amorphous In38Zn35Ga27 oxide / r2SCAN with HSE06's shift (remark: a learned potential made the glass) / index of refraction (n) for 633 nm light 2.052
amorphous Al₂HfO₅, Co at an interstitial site (Coᵢ), mean across sites / HSE06 hybrid DFT (remark: this method failed its lab check; a learned potential made the glass) / transition level ε(3+/2+) measured from the VBM 0.95 eV / transition level ε(3+/2+) measured down from the CBM 4.78 eV / transition level ε(2+/1+) measured from the VBM 3.48 eV / transition level ε(2+/1+) measured down from the CBM 2.25 eV / transition level ε(1+/0) measured from the VBM 4.54 eV / transition level ε(1+/0) measured down from the CBM 1.19 eV
amorphous Hf₃₆.₂Al₂.₇O₃₀.₆N₃₀.₆ / r2SCAN+rVV10 (remark: a learned potential made the glass) / harmonic heat capacity at 500 K 0.297 kJ/(kg K) / harmonic heat capacity at 600 K 0.307 kJ/(kg K)
amorphous InGaZnO₄, Au at an interstitial site (Auᵢ), mean across sites / HSE06 hybrid DFT (remark: this method missed its lab check; a learned potential made the glass; often inside a band) / vertical defect level above E_v, charge state +2 to +3 -0.23 eV / unrelaxed charge transition level, energy below E_CBM, +2 → +3 in the +2 geometry 2.92 eV
amorphous Si₂₇.₅B₁₂.₉O₂₉.₈N₂₉.₈ / r2SCAN+rVV10 (remark: a learned potential made the glass) / harmonic heat capacity at 500 K 1.03 kJ/(kg K) / harmonic heat capacity at 600 K 1.11 kJ/(kg K)
amorphous Y-Al-Hf-O (cation ratio Y:Al:Hf = 72:15:13) / r2SCAN+rVV10 (remark: a learned potential made the glass; this method failed its lab check; its conductivities tend to be low) / Allen-Feldman thermal conductivity at 600 K 1.03 W m⁻¹ K⁻¹
amorphous Sn-Ga-Al-In-O (cation ratio Sn:Ga:Al:In = 68:14:9:9) / r2SCAN+rVV10 (remark: a learned potential made the glass; this method failed its lab check; its conductivities tend to be low) / Allen-Feldman thermal conductivity at 100 K 0.427 W m⁻¹ K⁻¹ / Allen-Feldman thermal conductivity at 150 K 0.579 W m⁻¹ K⁻¹ / Allen-Feldman thermal conductivity at 200 K 0.687 W m⁻¹ K⁻¹ / Allen-Feldman thermal conductivity at 250 K 0.764 W m⁻¹ K⁻¹ / Allen-Feldman thermal conductivity at 400 K 0.887 W m⁻¹ K⁻¹ / Allen-Feldman thermal conductivity at 500 K 0.924 W m⁻¹ K⁻¹
amorphous Si₂₂.₁Al₁₈.₁O₃₇.₁N₂₂.₇ / r2SCAN+rVV10 (remark: a learned potential made the glass) / mass density (ρ) 2.928 g/cm3 / elastic modulus (E) 158.475 GPa / average cation coordination 4.179 / mean bond length 1.760 Å / formation energy E_f -2.266 eV atom⁻¹